HSE06 gives a neutral O vacancy (Vac(O)) (site 4 of 6) in Ta2NbVO10 (Amm2, orthorhombic) (simulation box of 28 atoms) a mean outward shift of the defect site's first shell of neighbours of 0.451 Å and a largest shift of a host atom of 0.553 Å.

mBEEF predicts that a slab cut parallel to the (100) plane of La2Rh2Bi (~8 Å thick, indexed on the ordered crystal's axes) has a work function of 2.9 eV.

PBEsol predicts that the (110) surface of Mg2Sc3Ni2 (Cmmm) (3.6 Å film) has a net moment of 0.2 μB per atom.

PBEsol predicts that As substituting for P in CaIrNiP2 (I-4m2) (1 in 10) has a density of states within about 0.4 eV of the Fermi level of 0.533 states/eV per atom.

r²SCAN predicts that the (10-10) surface of FrMnBr3 (P63/mmc) (19.8 Å film) (remark: not the ground state) has an electron affinity of 2.6 eV.

HSE06 predicts that Ga2Al4N3P3 (P3m1, trigonal) has a calculated widest gap near the Fermi level of 0.234 eV and a calculated gap between filled and empty levels of 0.234 eV.

MACE-MPA-0 (machine-learned potential) predicts that PdCu4Ni2 (P-1, triclinic) has an energy of formation of 0.0 eV per atom.

PBEsol+SOC predicts that the (0001) face of neptunium tribromide (NpBr3) (P63/m, hexagonal) (film thickness 4.4 Å) has an ionization potential of 4.6 eV.

r2SCAN+D3(BJ) gives a neutral N vacancy (VN) (site 3 of 4) in TaMo4CN4 (P3m1, trigonal) (simulation box of 40 atoms) a density of states within about 0.4 eV of the Fermi level of 0.355 states/eV per atom.

PBEsol predicts that Na2LiBiO4 (Fmmm) (remark: doubtful: it relaxed to a cell whose proportions differ from the given one's by over 8%) has an onset of strong absorption (10 per μm) of 2.234 eV, a reflectance at 589 nm of 18.04 %, a refractive index at 589 nm of 2.394, an extinction coefficient at 589 nm of 0.406, a refractive index at 193 nm of 1.829 and an extinction coefficient at 193 nm of 1.211.

r²SCAN gives Y2Ni2Ga (Immm, orthorhombic) a density of states within about 0.4 eV of the Fermi level of 0.698 states/eV per atom.

PET-MAD-S 1.6 (machine-learned potential) gives a neutral Ga-on-Sn antisite (site 1 of 2) in Mg4GaSn3 (P4/mmm) (32-atom cell, from the pure elements) a defect formation energy of 0.0 eV.

SG4 predicts that MgZn4Se4Te(0 1 0) surface (Imm2, orthorhombic) (film thickness 4.1 Å) has a calculated smallest direct gap of 2.119 eV.

PET-MAD-S 1.6 (machine-learned potential) gives Si substituting for P (SiP) in BaYP2O8 (P-3m1, trigonal) (site fraction 1/6) a substitution energy of 2.0 eV.

PBEsol gives MgHg2Se3(1 0 0) surface (Imm2, orthorhombic) (film thickness 6.5 Å) an ionization potential of 5.5 eV.

PBEsol gives the (10-11) surface of Fe5Al2 (R-3m) (10.2 Å film) a net moment of 1.5 μB per atom.